Simulation summary

an SnS-type monolayer of GeSe (at +2% biaxial strain, in a form with no polar shift, on the polar form's lattice) was studied in LDA (remark: not checked against measurements), where its total energy minus that of the polar form equals 56.95 meV per 4-atom cell.